YTeBr (space group P4/nmm) by PBEsol → shear modulus (Hill average) 28.17 GPa, Young's modulus (Hill average) 73.59 GPa, elastic constant C11 86.96 GPa, elastic constant C12 60.03 GPa, elastic constant C13 37.10 GPa